{"compound": "BaZnIn4(110) slab", "space_group": "#63", "system": "13.5 Å film", "method": "HSE06", "workfunction [eV]": 3.2}
{"compound": "V3Cr2(001) slab", "space_group": "#139", "system": "14.5 Å film", "method": "BEEF-vdW", "workfunction [eV]": 4.1}
{"compound": "Sc5Pd4Au(110) slab", "space_group": "#123", "system": "9.2 Å film", "method": "HSE12", "workfunction [eV]": 3.5}
{"compound": "AgCu6(110) slab", "space_group": "#71", "system": "6.3 Å film", "method": "HSE06", "workfunction [eV]": 4.6}
{"compound": "PdNiP", "system": "film with its surfaces parallel to the (100) planes, about 14 Å thick (on the ordered crystal's own axes)", "method": "HSE06", "workfunction [eV]": 5.2}
{"compound": "YTiF6(001) slab", "space_group": "#225", "system": "12.4 Å film", "method": "PBEsol", "workfunction [eV]": 3.6}
{"compound": "V4W3(101) slab", "space_group": "#139", "system": "9.1 Å film", "method": "PBEsol", "workfunction [eV]": 4.1}
{"compound": "MgSc2O(11-20) slab", "space_group": "#160", "system": "8.0 Å film", "method": "r2SCAN", "workfunction [eV]": 3.3}
{"compound": "Pt2Au3(10-11) slab", "space_group": "#166", "system": "7.3 Å film", "method": "r2SCAN", "workfunction [eV]": 5.5}
{"compound": "Sc3Pd2Cu", "space_group": "P4/mmm", "system": "(110) surface, 9.2 Å film", "method": "PBEsol", "workfunction [eV]": 3.6}
{"compound": "IrAuSn4", "system": "film with its surfaces parallel to the (101) planes, about 11 Å thick ({111} on the underlying cubic axes), with Pb for the outermost Sn", "method": "HSE06", "workfunction [eV]": 3.8}
{"compound": "FeCoSi(010) slab", "space_group": "#62", "system": "3.7 Å film", "method": "r2SCAN", "workfunction [eV]": 4.6}
{"compound": "Hf3Zr2CN4", "space_group": "I4mm", "system": "(110) surface, 9.1 Å film", "method": "HISS", "workfunction [eV]": 1.9}
{"compound": "Mg2Y2Cu(100) slab", "space_group": "#72", "system": "12.7 Å film", "method": "LDA", "workfunction [eV]": 3.0}
{"compound": "CaMgLa2(110) slab", "space_group": "#123", "system": "11.3 Å film", "method": "HSE06", "workfunction [eV]": 2.9}
{"compound": "Zr6VGa2", "system": "film with its surfaces parallel to the (10-10) planes, about 13 Å thick (on the ordered crystal's own axes), with Al for the outermost Ga", "method": "HSE06", "remark": "doubtful", "workfunction [eV]": 3.8}
{"compound": "Ti5Ru4Zn", "space_group": "P4/mmm", "system": "(110) surface, 8.6 Å film", "method": "HSE06", "workfunction [eV]": 4.6}
{"compound": "VW8(110) slab", "space_group": "#139", "system": "13.3 Å film", "method": "PBEsol", "workfunction [eV]": 4.9}
{"compound": "Pt3Ag2", "system": "film with its surfaces parallel to the (0001) planes, about 12 Å thick, with Ru for the outermost Pt", "method": "HSE06", "remark": "doubtful", "workfunction [eV]": 5.3}
{"compound": "AgCuZn2(100) slab", "space_group": "#119", "system": "3.7 Å film", "method": "LDA", "workfunction [eV]": 4.5}
{"compound": "Ta5Te2", "space_group": "#139", "system": "isolated sheet, 1 layer", "method": "HSE06+D3(BJ)", "remark": "doubtful", "workfunction [eV]": 3.9}
{"compound": "tantalum arsenide(10-10) slab", "space_group": "#194", "system": "8.7 Å film", "method": "HSE06", "workfunction [eV]": 4.4}
{"compound": "MgTaN2(101) slab", "space_group": "#141", "system": "3.8 Å film", "method": "PBEsol", "workfunction [eV]": 3.0}
{"compound": "MnCoPtGa", "system": "film with its surfaces parallel to the (110) planes, about 8 Å thick, with Ni for the outermost Co", "method": "PBEsol", "workfunction [eV]": 4.8}